DFT results

Au2Al [Fm-3m], (110) surface, 17.0 Å film by r²SCAN -> E_surf 0.9 J/m2
NbCr [Pm3̄m], (110) face, 6.5 Å film by LDA (remark: doubtful: it includes the strain energy of another functional's geometry) -> E_surf 3.2 J/m2
Mn₂Zr₂CGe₂ [I4/mmm], (100) face, 9.5 Å film by LDA (remark: doubtful: it includes the strain energy of another functional's geometry) -> E_surf 2.4 J/m2
Pt₄Pd₃ [Immm], (010) face, 9.8 Å film by MACE-MPA-0 (machine-learned potential) -> E_surf 1.9 J/m2
W₂MoSiC₄ [P3m1], (112̄0) face, 4.7 Å film by r2SCAN+SOC -> E_surf 1.9 J/m2
La₂PdZn [P2₁/m], (100) face, 11.1 Å film by rev-vdW-DF2 (remark: doubtful: it includes the strain energy of another functional's geometry) -> E_surf 0.8 J/m2
NiCu₂Sn₄ [C2/m], (001) face, 5.1 Å film by PBEsol -> E_surf 0.7 J/m2
BaMgPF [P4/nmm], (101) face, 7.8 Å film by r2SCAN+D4+SOC (remark: doubtful: it includes the strain energy of another functional's geometry) -> E_surf 0.8 J/m2
Ru₃Ga₂Al [Cmmm], (100) face, 8.4 Å film by PET-OMAD-S (machine-learned potential) -> E_surf 2.0 J/m2
NbVO5 [P4/nmm], (100) surface, 6.8 Å film by PBEsol+U (remark: doubtful: it includes the strain energy of another functional's geometry) -> E_surf 0.6 J/m2
Mg₅Y [R32], (101̄0) face, 6.4 Å film by HSE06 (remark: doubtful: it includes the strain energy of another functional's geometry) -> E_surf 0.7 J/m2
NpS2 [P4/nmm], (001) surface, 7.5 Å film by LDA (remark: doubtful: it includes the strain energy of another functional's geometry) -> E_surf 0.8 J/m2
TiMo₈ [C2/m], (100) face, 6.0 Å film by LDA (remark: doubtful: it includes the strain energy of another functional's geometry) -> E_surf 3.7 J/m2
TiVC [I4̄m2], (100) face, 8.2 Å film by HSE06 (remark: doubtful: it includes the strain energy of another functional's geometry) -> E_surf 2.1 J/m2
CsRbLa₂O₄ [P6̄m2], (112̄0) face, 7.4 Å film by LDA (remark: doubtful: it includes the strain energy of another functional's geometry) -> E_surf 0.8 J/m2
CoPt₂Ni₃ [P3̄m1], (101̄0) face, 9.1 Å film by PBEsol -> E_surf 2.2 J/m2
LuAuIn [P-62m], (10-10) surface, 13.3 Å film by PBEsol -> E_surf 1.4 J/m2
Ti6Al2O [P-3m1], (0001) surface, 9.3 Å film by PBEsol -> E_surf 2.4 J/m2
Y₂Fe₃Si [P6₃/mmc], (101̄0) face, 4.4 Å film by PET-OMat-S (machine-learned potential) -> E_surf 1.2 J/m2
TiGa [I4₁/amd], (001) face, 9.6 Å film by PBEsol -> E_surf 1.6 J/m2
V₃Co₇ [C2/m], (100) face, 6.2 Å film by LDA (remark: doubtful: it includes the strain energy of another functional's geometry) -> E_surf 3.5 J/m2
Ba2ThAg2Se5 [C2/m], (010) surface, 6.5 Å film by HSE06 -> E_surf 0.7 J/m2
Zr₅FePt₂ [Pbam], (010) face, 10.3 Å film by PBEsol -> E_surf 1.8 J/m2
BaCuMnSe₃ [Cmcm], (110) face, 11.4 Å film by PBEsol -> E_surf 0.4 J/m2